DFT results

r2SCAN on HSE06 geometries gives the Si$_\text{Al}$-N$_\text{O}$ complex in α-Al$_2$O$_3$ in R-3c (charge +1, spin 1/2, about C1 symmetry, nucleus: O with 4 Al at 1.85 to 2.02 Å, 2.69 Å from the atom with the most spin) (remark: in a test radical the isotropic part was over 25% off the all-electron value) an a$_{iso}$(¹⁷O) of -11.9 MHz and an anisotropic ¹⁷O hyperfine coupling constant b (A∥ = a + 2b) of -6.38 MHz.
HSE06 hybrid DFT gives N on O's site next to N on O's site in HfO2 in Pca21 (charge +1, spin 1/2, on the O site with 3 Hf at a mean 2.10 Å and the O site with 3 Hf at a mean 2.10 Å, about C1 symmetry, nucleus: O with 4 Hf at 2.11 to 2.25 Å, 3.14 Å from the atom with the most spin) (remark: the electron may be partly the host's own) an a$_{iso}$(¹⁷O) of -3.73 MHz, an anisotropic ¹⁷O hyperfine coupling constant b (A∥ = a + 2b) of -1.47 MHz, a ¹⁷O nuclear quadrupole coupling e²Qq/h of -0.92 MHz, a quadrupolar asymmetry parameter η$_Q$ of 0.28, an integrated spin magnetization in the atom's Voronoi volume of 0.006 electrons and a l = 1 component of the spin population in the atom's PAW sphere of 0.004 electrons.
PBEsol on HSE06 geometries gives Mn$_\text{Zr}$ in monoclinic ZrO$_2$ in P2$_1$/c (charge -1, spin 2, about C1 symmetry, nucleus: O with 1 Mn at 1.93 Å and 2 Zr at 2.06 Å, 1.93 Å from the atom with the most spin) an a$_{iso}$(¹⁷O) of -1.02 MHz, an anisotropic ¹⁷O hyperfine coupling constant b (A∥ = a + 2b) of 1.63 MHz, a ¹⁷O nuclear quadrupole coupling e²Qq/h of -2.75 MHz and an integrated spin magnetization in the atom's Voronoi volume of 0.014 electrons.
DD-PBE0 on HSE06 geometries predicts that the H$_\text{i}$-V$_\text{Y}$ complex in bixbyite Y$_2$O$_3$ (charge -1, spin 1/2, on the Y site with 6 O at a mean 2.28 Å, about C1 symmetry, nucleus: O with 3 Y at 2.19 to 2.21 Å and 1 H at 2.34 Å, 3.16 Å from the atom with the most spin) (remark: this charge is never the stable one) has an a$_{iso}$(¹⁷O) of -4.44 MHz, an anisotropic ¹⁷O hyperfine coupling constant b (A∥ = a + 2b) of -4.05 MHz, a ¹⁷O nuclear quadrupole coupling e²Qq/h of -0.81 MHz and an integrated spin magnetization in the atom's Voronoi volume of 0.022 electrons.
r2SCAN on HSE06 geometries predicts that Pd$_\text{Ti}$ in rutile TiO$_2$ (charge -1, spin 1/2, about D2h symmetry, nucleus: O with 3 Ti at 1.94 to 1.96 Å, 4.56 Å from the atom with the most spin, mean of 2 alike) (remark: in a test radical the isotropic part was over 25% off the all-electron value) has an a$_{iso}$(¹⁷O) of -2.97 MHz and an anisotropic ¹⁷O hyperfine coupling constant b (A∥ = a + 2b) of -1.08 MHz.
DD-PBE0 on HSE06 geometries predicts that the Si$_\text{Hf}$-Sc$_\text{Hf}$ complex in HfZrO$_4$ in Pc (polar orthorhombic phase, Hf and Zr in alternate (001) planes, charge 0, spin 1/2, about C1 symmetry, nucleus: O with 1 Si at 1.76 Å, 1 Zr at 2.50 Å and 1 Sc at 2.80 Å, with the most spin) (remark: a lower, rearranged state exists) has an a$_{iso}$(¹⁷O) of -45.0 MHz, an anisotropic ¹⁷O hyperfine coupling constant b (A∥ = a + 2b) of -112 MHz, a ¹⁷O nuclear quadrupole coupling e²Qq/h of -10.9 MHz and an integrated spin magnetization in the atom's Voronoi volume of 0.713 electrons.
PBEsol on HSE06 geometries predicts that the V$_\text{Ge}$-Sb$_\text{Ge}$ complex in rutile GeO$_2$ (charge -2, spin 1/2, about C1 symmetry, nucleus: O with 3 Ge at 1.86 to 1.92 Å, 2.56 Å from the atom with the most spin) has an a$_{iso}$(¹⁷O) of -0.89 MHz, an anisotropic ¹⁷O hyperfine coupling constant b (A∥ = a + 2b) of -6.40 MHz, a ¹⁷O nuclear quadrupole coupling e²Qq/h of 6.92 MHz and an integrated spin magnetization in the atom's Voronoi volume of 0.036 electrons.
PBEsol on HSE06 geometries gives the Zr$_\text{Ga}$-Zn$_\text{Ga}$ complex in beta-Ga$_2$O$_3$ in C2/m (charge +1, spin 1/2, on the Ga site with 4 O at a mean 1.84 Å and the Ga site with 6 O at a mean 2.00 Å, about C1 symmetry, nucleus: O with 2 Ga at 1.90 to 2.02 Å and 1 Zn at 1.98 Å, with the most spin) an a$_{iso}$(¹⁷O) of -38.5 MHz, an anisotropic ¹⁷O hyperfine coupling constant b (A∥ = a + 2b) of -77.5 MHz, a ¹⁷O nuclear quadrupole coupling e²Qq/h of -4.56 MHz and an integrated spin magnetization in the atom's Voronoi volume of 0.501 electrons.
DD-PBE0 on HSE06 geometries gives Ga on Mg's site next to Sc on Mg's site in MgO in Fm-3m (charge -1, spin 1/2, about C2v symmetry, nucleus: O with 5 Mg at 1.96 to 2.15 Å, 3.64 Å from the atom with the most spin, mean of 2 alike) an a$_{iso}$(¹⁷O) of -18.9 MHz, an anisotropic ¹⁷O hyperfine coupling constant b (A∥ = a + 2b) of -2.61 MHz, a ¹⁷O nuclear quadrupole coupling e²Qq/h of 1.23 MHz and an integrated spin magnetization in the atom's Voronoi volume of 0.016 electrons.
HSE06 hybrid DFT gives Hf on Si's site next to interstitial Na in alpha-quartz SiO2 in P3221 (charge 0, spin 1/2, about C1 symmetry, nucleus: O with 1 Si at 1.59 Å, 1 Hf at 2.03 Å and 1 Na at 2.25 Å, 2.03 Å from the atom with the most spin) (remark: this charge is never the stable one) an a$_{iso}$(¹⁷O) of -18.8 MHz, an anisotropic ¹⁷O hyperfine coupling constant b (A∥ = a + 2b) of -3.64 MHz, a ¹⁷O nuclear quadrupole coupling e²Qq/h of -2.87 MHz, a quadrupolar asymmetry parameter η$_Q$ of 0.47, an integrated spin magnetization in the atom's Voronoi volume of 0.067 electrons and a site-projected net spin of s character (PAW sphere) of 0.002 electrons.
r2SCAN on HSE06 geometries gives Cu$_\text{La}$ in A-type La$_2$O$_3$ (charge -1, spin 1/2, about Cs symmetry, nucleus: O with 1 Cu at 2.12 Å and 5 La at 2.63 to 2.94 Å, 2.12 Å from the atom with the most spin) (remark: in a test radical the isotropic part was over 25% off the all-electron value) an a$_{iso}$(¹⁷O) of -44.7 MHz and an anisotropic ¹⁷O hyperfine coupling constant b (A∥ = a + 2b) of -20.4 MHz.
PBEsol on HSE06 geometries gives Y on Hf's site next to interstitial H in HfSiO4 in I41/amd (charge -1, spin 1/2, about C1 symmetry, nucleus: O with 1 Si at 1.64 Å and 2 Hf at 2.12 to 2.28 Å, 2.02 Å from the atom with the most spin) (remark: this charge is never the stable one) an a$_{iso}$(¹⁷O) of -33.7 MHz, an anisotropic ¹⁷O hyperfine coupling constant b (A∥ = a + 2b) of -13.5 MHz, a ¹⁷O nuclear quadrupole coupling e²Qq/h of -2.39 MHz and an integrated spin magnetization in the atom's Voronoi volume of 0.080 electrons.
HSE06 hybrid DFT gives C on O's site next to F on O's site in bixbyite In2O3 in Ia-3 (charge 0, spin 1/2, about C1 symmetry, nucleus: O with 4 In at 2.14 to 2.33 Å, 2.79 Å from the atom with the most spin) (remark: this charge is never the stable one) an a$_{iso}$(¹⁷O) of -43.9 MHz, an anisotropic ¹⁷O hyperfine coupling constant b (A∥ = a + 2b) of -15.6 MHz, a ¹⁷O nuclear quadrupole coupling e²Qq/h of 2.49 MHz, a quadrupolar asymmetry parameter η$_Q$ of 0.15, an integrated spin magnetization in the atom's Voronoi volume of 0.092 electrons and a site-projected net spin of s character (PAW sphere) of 0.006 electrons.
PBEsol on HSE06 geometries gives the Y$_\text{Zr}$-La$_\text{Zr}$ complex in zircon (ZrSiO$_4$) (charge 0, spin 1, about C1 symmetry, nucleus: O with 1 Si at 1.65 Å and 2 Zr at 2.12 to 2.89 Å, with the most spin) (remark: the defect's images may have set the spin's place) an a$_{iso}$(¹⁷O) of -14.8 MHz, an anisotropic ¹⁷O hyperfine coupling constant b (A∥ = a + 2b) of -34.2 MHz, a ¹⁷O nuclear quadrupole coupling e²Qq/h of -6.25 MHz and an integrated spin magnetization in the atom's Voronoi volume of 0.431 electrons.